First-principles data

r2SCAN ΔSCF on r2SCAN+rVV10 geometries gives a surface Al atom (bonded to 3 N, and to Cl of the adsorbate; 1.7 Å below the adsorbate-free surface's top heavy atom; one of 2 alike) beside intact adsorbed HfCl4 on AlN(0001), with three F for every four top Al atoms (coverage 1.00 per nm²) (remark: its lab check passed, but had no case like this; the slab has an unscreened polarization field; the slab's own field lowers the top's lines by roughly 0.55 eV against the substrate's; a bond of the surface opens) an Al 2p3/2 binding energy shift relative to the substrate peak of 0.32 eV and an Al 2p3/2 XPS shift due to initial-state effects, measured from the substrate's own peak of 0.25 eV.
r2SCAN ΔSCF on r2SCAN+rVV10 geometries gives a surface Al atom (bonded to 5 O, and to O of the adsorbate; 2.0 Å below the adsorbate-free surface's top heavy atom) beside intact adsorbed iPrOH on amorphous Al₂O₃ with a surface OH density of 7.2 nm⁻² (surface coverage 0.90 nm⁻²) (remark: one small patch, and a learned potential made the glass; the surface is metastable, as it has a lower form) an Al 2p3/2 binding energy shift relative to the substrate peak of 0.70 eV, an Al 2p3/2 XPS shift due to initial-state effects, measured from the substrate's own peak of 0.56 eV and a relaxation contribution to the Al 2p3/2 chemical shift with respect to the substrate peak of 0.14 eV.
PBEsol ΔSCF on r2SCAN+rVV10 geometries predicts that a surface Al atom (bonded to 6 Ru and 2 Al, and to O of the adsorbate; 0.1 Å above the adsorbate-free surface's top heavy atom) beside intact adsorbed acetic acid on clean RuAl(110) (surface coverage 1.00 nm⁻²) (remark: its lab check passed, but had no case like this) has an Al 2p3/2 binding energy shift relative to the substrate peak of 0.66 eV.
r2SCAN ΔSCF on r2SCAN+rVV10 geometries predicts that a surface Al atom (bonded to 6 Ni and Al, and to 2 F of the adsorbate; 0.3 Å above the adsorbate-free surface's top heavy atom) beside reacted SF4 (split into S (on Al and Ni), 2 × F (on Al and Ni) and 2 × F (on Al)) on bare NiAl(110) (coverage 1.08 per nm²) (remark: its lab check passed, but had no case like this; other products may be lower) has an Al 2p3/2 binding energy shift relative to the substrate peak of 0.96 eV, an Al 2p3/2 XPS shift due to initial-state effects, measured from the substrate's own peak of 0.78 eV and a relaxation contribution to the Al 2p3/2 chemical shift with respect to the substrate peak of 0.18 eV.
r2SCAN ΔSCF on r2SCAN+rVV10 geometries gives an Al atom (bonded to F and 2 C, and to O of the surface) of intact adsorbed AlMe2F on (101)-oriented α-cristobalite SiO₂ with a single-silanol surface concentration of 4.9 × 10¹⁴ cm⁻² (surface coverage 0.61 nm⁻²) (remark: not checked against measurements) a core-level Al 2p3/2 binding-energy shift (relative to Al bonded to F and 2 C in gaseous AlMe2F) of -1.15 eV, an initial-state part of the Al 2p3/2 shift (relative to Al bonded to F and 2 C in gaseous AlMe2F) of -0.22 eV and a final-state (screening) part of the Al 2p3/2 shift (relative to Al bonded to F and 2 C in gaseous AlMe2F) of -0.93 eV.
r2SCAN ΔSCF on r2SCAN+rVV10 geometries predicts that an Al atom (in C4H10Al; bonded to 2 C, and to 2 O of the surface) of reacted AlEt3 (split into C4H10Al (on O) and C2H5 (on Ga)) on amorphous InGaZnO₄ with a surface OH density of 6.9 nm⁻² (surface coverage 0.86 nm⁻²) (remark: not checked against measurements; one small patch, and a learned potential made the glass; the surface is metastable, as it has a lower form; other products may be lower) has an Al 2p3/2 CLS (reference: Al coordinated to 3 C in a free Et3Al molecule) of -1.02 eV, an initial-state part of the Al 2p3/2 shift (relative to Al bonded to 3 C in gaseous AlEt3) of 0.07 eV and a final-state (screening) part of the Al 2p3/2 shift (relative to Al bonded to 3 C in gaseous AlEt3) of -1.09 eV.
r2SCAN ΔSCF on r2SCAN+rVV10 geometries predicts that an Al atom (bonded to 3 C, and to N of the surface) of intact adsorbed AlMe3 on bare TiN(100) (coverage 0.86 per nm²) (remark: not checked against measurements) has a core-level Al 2p3/2 binding-energy shift (relative to Al bonded to 3 C in gaseous AlMe3, after adding the adsorbate-free surface's work function) of -3.17 eV, an initial-state part of the Al 2p3/2 shift (relative to Al bonded to 3 C in gaseous AlMe3, after adding the adsorbate-free surface's work function) of -0.75 eV and a final-state (screening) part of the Al 2p3/2 shift (relative to Al bonded to 3 C in gaseous AlMe3, after adding the adsorbate-free surface's work function) of -2.42 eV.
PBEsol ΔSCF on r2SCAN+rVV10 geometries predicts that an Al atom (in AlClH2N; bonded to N and Cl, and to 3 N of the surface) of the adsorbed product of the step N-AlMeCl* + NH3 → N-AlCl(NH2)* + CH4 (earlier: AlMe2Cl monomer binds at N-H and loses Me as CH4) on (0001)-oriented β-Si₃N₄ with surface concentrations of 6.0 × 10¹⁴ NH₂/cm² and 6.0 × 10¹⁴ NH/cm² (surface coverage 0.67 nm⁻²) (remark: not checked against measurements; the product may have lower forms) has an Al 2p3/2 binding energy shift relative to Al bonded to 2 C and Cl in gas-phase AlMe2Cl of -2.97 eV.
HSE06 ΔSCF on r2SCAN+rVV10 geometries predicts that an Al atom (bonded to 3 C) of gaseous triethylaluminium (AlEt3) (isolated, in vacuum) (remark: its lab check passed, but lacked some of these elements) has an aluminum 2p3/2 core-electron binding energy shift (ΔCEBE) from Al bonded to 3 Cl in gaseous AlCl₃ of -3.76 eV.